Calculated properties

When N solute at the Σ9(221)[11̄0] STGB in fcc Ir (Ir-site substitution, d = 0.9 Å from the GB plane, GB area per solute 0.89 nm²) is calculated with r²SCAN (remark: this method missed its lab check; the solute relaxes over 1 Å off that site), the segregation energy from an interstitial site in bulk Ir (negative if bound) is -0.79 eV.